Simulation summary

Within r²SCAN+rVV10 on rescaled rev-vdW-DF2 geometries, C migration at Mo(111) (toward the bulk) (1.9 C atoms/nm², from its most stable site on the surface to that up to 2.15 Å deep) (remark: the same calculation in rev-vdW-DF2 missed its lab check) is found to have an overall barrier height excluding zero-point energy of 2.49 eV.
the protolytic elimination of HCl from Ru(NH2)Cl3 + NH3 to form Ru(NH2)2Cl2 in the gas phase was studied in ωB97M-V//ωB97X-D3(BJ) (remark: this method missed its lab check on activation energies; the saddle lies below the separated products), where its activation enthalpy ΔH‡ at 298 K for the singlet pathway from isolated reactants equals 1.6 kJ mol⁻¹.
Within PBEsol (partly with r²SCAN force constants) + T-matrix and Boltzmann transport, a substitutional lanthanum impurity at the aluminum site (La(Al)) in B3 aluminum antimonide (neutral, La relaxed off the site, like an interstitial beside a vacancy, 1e20 defects/cm³) (remark: the same calculation in r2SCAN missed its lab check) is found to have a κL reduction at 300 K of 70 % and an excess thermal resistivity at 300 K of 58 m K/kW.
A substitutional tantalum impurity at the silicon site (Ta(Si)) in 4H-silicon carbide (4H polytype, charge -1, spin 1, on the quasi-cubic site of Si, about C3v symmetry, nucleus: C with 3 Si at 1.83 to 1.84 Å and 1 Ta at 2.07 Å, 2.07 Å from the atom with the most spin, mean of 3 alike) was studied in DD-PBE0 on HSE06 geometries (remark: rough, as it's sensitive to the k-mesh), where its ¹³C isotropic hyperfine parameter a_iso equals -4.90 MHz and its b(¹³C) (where A∥ = a + 2b) equals 1.27 MHz.